Computed values

We ran r2SCAN+rVV10 on HoNi₅B₂ (Immm) and found that its crystal density is 9.21 g/cm3, its formation energy ΔE_cp relative to the most competing phases is 12 meV atom⁻¹ and its N(E_F) is 0.50 per eV per atom.
When K₂Pb₂Ge₂O₇ (P3̄) is calculated with r2SCAN+rVV10, the E_form is -1.8 eV per atom.